According to rMS-RPBEl, HfPdSb (P-62m, no. 189) (-0.5% biaxial strain in the (0001) plane) has an average volume per atom of 19.2 Å³/atom.
At the hybrid DFT (HSE06) level, Li$_2$MnCl$_4$ (I-4, no. 82) (spins parallel) shows a maximum local spin moment of 4.511 μ_B.
At the PET-OMAD-S (machine-learned potential) level, Al3B4P5As2 (Imm2) shows a formation energy from the elements of -0.22 eV per atom.
At the TASK level, BeMg$_3$Se$_2$Te$_2$ (Pmm2, no. 25) shows a directionally averaged hole effective mass (harmonic mean) of 0.760 m₀.
At the hybrid DFT (HSE06) level, NiPd2Fe (P4/mmm) (+1% biaxial strain in the (001) plane) shows a net spin moment of 1.31 μ_B/atom.
According to SCAN0, SiC (P3m1, no. 156) (+1.5% shear strain between [11-20] and [0001]) has a calculated bandgap energy of 3.53 eV. When unstrained SiC (α (hexagonal), P63mc) is measured, the band gap is 3.0 eV.
According to OFR2, Cs$_2$CrF$_4$ (I4/mmm, no. 139) (remark: not the ground state) has a net spin moment of 0.00 μ_B/atom.
According to hybrid DFT (HSE06), MgZnC (P4$_2$22, no. 93) has a calculated bandgap energy of 1.34 eV.